Calculations on Cu2ZrP2 (P-3m1) (+4.5% uniaxial strain along [0001]) with r2SCAN yield a density of states within about 0.2 eV of the Fermi energy of 0.156 states/eV per atom, a strain energy of 18.21 meV per atom and a uniaxial normal stress (compression negative) of 8.255 GPa. With MS-PBEl, we obtain for CsKTiF6 (P312) (on the lattice of CsKZrF6) a calculated energy gap of 5.3 eV. Calculations on CuAgGa4As2Te4 (C222) with WC yield an average volume per atom of 27 A^3/atom. With mBJ, we obtain for Be4TeS3 (Pm) (remark: doubtful) a conduction-band effective mass of 0.51 m₀. With vdW-DF3-opt2, we obtain for HgAlSCl (P3m1) an average volume per atom of 26 A^3/atom. Calculations on Cs2CuAuBr6 (I4/mmm) with r2SCAN yield an average volume per atom of 33 A^3/atom. Calculations on K2CaCl4 (C2/m) (+1% biaxial strain in the (010) plane) with PBEsol (remark: without LO-TO splitting) yield a top zone-centre optical mode of 243 1/cm. Calculations on Ta2Ti2CN (Imm2) with HSE06 yield a calculated energy gap of 0.0 eV. With r2SCAN, we obtain for dhcp Pd (P63/mmc) a density of states within about 0.2 eV of the Fermi energy of 2.093 states/eV per atom and an average vF of 2.395 10⁵ m/s. With r²SCAN+rVV10, we obtain for ZnCdO4 (P2_1/c) (remark: doubtful) a conduction-band effective mass of 1.33 m₀. With r2SCAN, we obtain for Ti4TaCo3 (P4/mmm) (-0.8% uniaxial strain along [110]) a lowest q = 0 optical phonon frequency ν_opt (minus sign if imaginary) of 69.21 1/cm. Calculations on HfRuRhIn (F-43m) with HSE06 yield an enthalpy of formation of -0.9 eV/atom. With EV93, we obtain for BiSeO (I4/mmm) a calculated lowest direct bandgap of 0.900 eV. Calculations on InAl3P3As (Amm2) (at 1 GPa) with r2SCAN yield a distance from arsenic to the furthest atom in its first coordination sphere of 2.543 Å and a relative volume variation of -1.198 %. With WC, we obtain for BaZnCd3 (I4mm) a density of states within about 0.2 eV of the Fermi energy of 0.699 states/eV per atom. Calculations on CaBi2HfO6 (R3) (-2.4% biaxial strain in the (0001) plane) with r2SCAN (remark: without LO-TO splitting) yield a top zone-centre optical mode of 675 1/cm. With r2SCAN, we obtain for CuYTe2 (R3m) a density ρ of 5.041 g cm⁻³, an average distance from each atom to its closest neighbor of 2.757 Å, a lattice parameter a of 4.450 Å, a c-axis lattice parameter of 23.49 Å and an average nearest-neighbor distance at the 4-coordinate Y site of 2.943 Å. Calculations on B5PAs3Sb (R3m) with PBEsol yield a directionally averaged hole effective mass (harmonic mean) of 0.291 m₀, a shear modulus (VRH average) of 120.3 GPa, an E_VRH of 278.5 GPa, a single-crystal elastic constant C11 of 305.4 GPa and a single-crystal elastic constant C12 of 54.98 GPa. With r²SCAN+D3(BJ)-ATM+SOC, we obtain for Sc6As3TeSe2 (C2/m) an average volume per atom of 21 A^3/atom. With PBEsol, we obtain for HgZn2SSe2 (Imm2) an average volume per atom of 23 A^3/atom. With PBEsol, we obtain for Li2LaRhO4 (P2/m) (remark: doubtful) a conduction-band effective mass of 1.59 m₀. With r2SCAN, we obtain for Ba3SrO4 (Cmmm) a lattice parameter a of 7.719 Å, a unit-cell parameter b of 10.90 Å, a c-axis lattice parameter of 3.853 Å, a density ρ of 5.773 g cm⁻³ and an average distance from each atom to its closest neighbor of 2.696 Å. Calculations on Rb2K3NaF6 (C2) with HSE06 (remark: doubtful: the cell and its end members may not have kept one structure) yield an excess enthalpy over a mechanical mixture of Immm RbNa2F3 and Immm RbK2F3 of 13.82 meV per atom. With WC, we obtain for RuAgZn2 (Fm-3m) a density of states within about 0.2 eV of the Fermi energy of 0.341 states/eV per atom and an average vF of 5.640 10⁵ m/s.